Computed values

Crystal; Space group; System; Method; Remark; Result
cubic Y2O3; Ia-3, cubic; Hf_Y–Hf_Y complex; HSE06 hybrid DFT; -; "net spin moment at charge +2 0 μB; net spin moment at charge +1 1 μB; net spin moment at charge 0 0 μB; net spin moment at charge -1 1 μB"
cubic MgCd7Te8; F-43m, cubic; Te_Cd center, site 4b at 0.5 0.5 0.5; r²SCAN+rVV10 with HSE06 band edges; -; "number of unpaired electrons in the +2 charge state 0.00; number of unpaired electrons in the +1 charge state 1; number of unpaired electrons in the 0 charge state 0.00; number of unpaired electrons in the -1 charge state 1; number of unpaired electrons in the -2 charge state 0.00"
monoclinic LiLa2OsO6 (010) surface; P2_1/c, monoclinic; outermost layer O, subsurface O; r2SCAN meta-GGA; -; surface relaxation Δz of the outer O atoms (relative to the slab center, outward positive) -0.23 Å
tetragonal Sr2ZnGe2OS6 (201) surface; P-42_1m, tetragonal; outermost layer S, subsurface S, from the bulk band edges; HSE06 hybrid DFT; -; electron affinity 3.5 eV
orthorhombic C14H10N6S4Zn; P2_12_12, orthorhombic; self-trapped electron; r²SCAN+rVV10; the carrier may be free; "energy gain upon self-trapping 0.39 eV; migration barrier 0.39 eV"
telluronevskite (Bi3TeSe2); P-3m1, trigonal; -; r²SCAN+rVV10; -; "shortest Bi–Se bond length 2.88 Å; minimum Bi–Bi interatomic distance 3.01 Å; shortest Bi–Te bond length 3.23 Å"
monoclinic HgZn2Se3; Cc, monoclinic; F_Se center, site 4a at 0.14 0.09 0.4, in the growth that favours it most; r²SCAN+rVV10 with HSE06 band edges; -; E_form (EF at midgap) 0.95 eV
trigonal CaMgMnF6 (10-12) surface; P-31c, trigonal; outermost layer F, subsurface F and F; r²SCAN+U; -; local moment on the manganese atoms nearest the surface 4.13 μB
monoclinic Dy2OS2; P2_1/c, monoclinic; Dy_i center; r²SCAN with HSE06 band edges; further charges may be stable; "unpaired electron count excluding 4f shells at charge +3 0.00; unpaired electron count excluding 4f shells at charge +2 1"
orthorhombic YScO3; Ibca, orthorhombic; Zr_Y center, site 8e at 0 0.25 0.04; HSE06 hybrid DFT; -; "no-phonon line energy for hole trapping by the defect in charge state 0 5.06 eV; Franck–Condon shift for hole capture at charge 0 1.32 eV; average phonon energy ⟨ħω⟩ for hole trapping at a defect of charge 0 57 meV; HR factor S, lower limit (h⁺ capture, charge state 0) 23.4; ΔEb (classical, nonradiative hole capture, q = 0) 2.64 eV; Eem (radiative h⁺ capture, initial charge 0) 3.74 eV"
tetragonal Pb3SnTe4 (001) surface; P4/mmm, tetragonal; outermost layer SnTe, subsurface PbTe, from the bulk band edges; HSE06 hybrid DFT; -; electron affinity 3.9 eV
diamond cubic Si; -; F_i–S_Si complex; HSE06 hybrid DFT; -; "net spin moment at charge +1 0 μB; net spin moment at charge 0 1 μB"
rhombohedral InGa4Sb5; R3m, rhombohedral; neutral V_Sb center, site 3a at 0 0 0.65, Sb-rich; r²SCAN+rVV10; -; unrelaxed formation energy E_f 2.77 eV
monoclinic MgGeN2; Cm, monoclinic; Li_Mg center, site 2a at 0.25 0 0.75; r²SCAN with HSE06 band edges; further charges may be stable; "acceptor ionization energy (0/-1) 0.82 eV; (0/-1) CTL below the CBM 1.94 eV"
orthorhombic Fe2CuGe2 (001) surface; Pmma, orthorhombic; outermost layer half a layer of Cu, subsurface Fe; r2SCAN meta-GGA; -; surface relaxation Δz of the outer Cu atoms (relative to the slab center, outward positive) -0.49 Å
laurite (RuS2); -; P_S center, in the growth that favours it most; r²SCAN with HSE06 band edges; further charges may be stable; E_form (EF at midgap) 1.12 eV